ωB97M-V/C-PCM//B3LYP-D4 gives the aqueous oxidation of the Ge-Ge bond of Ge(GeH3)(OH)2-GeH3 (a cluster model of germanium) by H2SO5 (3 further explicit waters, etchant at 1 mol/L, its parts already together, multistep oxidation) (remark: this method missed its lab check) a Gibbs energy of the reactant complex relative to the separated reactants (25 °C) of 2.4 kJ/mol, a Gibbs energy of the intermediate relative to the separated reactants (adduct, 25 °C) of 18.8 kJ/mol and a Gibbs energy of the product complex relative to the separated reactants (25 °C) of -386.7 kJ/mol.

r2SCAN-D4/SMD//B3LYP-D4 gives the aqueous oxidation of the Si-H bond of Si-H at a corner of a ten-atom cage cut from silicon and capped with H, as on a (111) face (a cluster model of silicon) by ClO⁻ (multistep oxidation in 1 M etchant with 3 extra explicit solvent waters) (remark: this method missed its lab check) a Gibbs energy of the reactant complex relative to the separated reactants (25 °C) of 37.8 kJ/mol, a Gibbs energy of the first transition state relative to the separated reactants (Si-O forms, 25 °C) of 55.4 kJ/mol, a Gibbs energy of the intermediate relative to the separated reactants (adduct, 25 °C) of 36.6 kJ/mol, a Gibbs energy of the second transition state relative to the separated reactants (H-O forms, Si-H breaks and O-Cl breaks, 25 °C) of 48.6 kJ/mol and a Gibbs energy of the product complex relative to the separated reactants (25 °C) of -359.6 kJ/mol.

ωB97M-V/C-PCM//B3LYP-D4 gives the Ge-O bond-breaking step in wet etching of GeO$_{2}$ (modeled by the Ge(OH)$_{3}$-OGe(OH)$_{3}$ cluster) by liquid water (associative mechanism, in pure water, 4 extra water molecules treated explicitly) (remark: this method missed its lab check) a Gibbs energy of the reactant complex relative to the separated reactants (25 °C) of 11.7 kJ/mol, a Gibbs energy of the first intermediate relative to the separated reactants (adduct, 25 °C) of 24.9 kJ/mol, a Gibbs energy of the second intermediate relative to the separated reactants (adduct, 25 °C) of 59.3 kJ/mol, a Gibbs energy of the third intermediate relative to the separated reactants (adduct, 25 °C) of 31.9 kJ/mol and a Gibbs energy of the product complex relative to the separated reactants (25 °C) of 17.6 kJ/mol.

ωB97M-V/SMD//B3LYP-D4 predicts that the aqueous-phase attack of the H$_{2}$F$_{3}$⁻ ion that cleaves the Si–N bond of Si(NH$_{2}$)(OH)$_{2}$-N(SiH$_{3}$)$_{2}$ (a cluster representing silicon nitride) (3 added explicit waters, c(etchant) = 1 mol/L, along the associative path) (remark: this method missed its lab check) has a Gibbs energy of the reactant complex relative to the separated reactants (25 °C) of 0.3 kJ/mol, a Gibbs energy of the first transition state relative to the separated reactants (Si-F forms, 25 °C) of 16.0 kJ/mol, a Gibbs energy of the first intermediate relative to the separated reactants (adduct, 25 °C) of -29.0 kJ/mol, a Gibbs energy of the second transition state relative to the separated reactants (Si-F forms and H transfer, 25 °C) of -2.3 kJ/mol, a Gibbs energy of the second intermediate relative to the separated reactants (adduct, 25 °C) of -26.9 kJ/mol and a Gibbs energy of the third transition state relative to the separated reactants (2 H transfers, 25 °C) of 0.7 kJ/mol.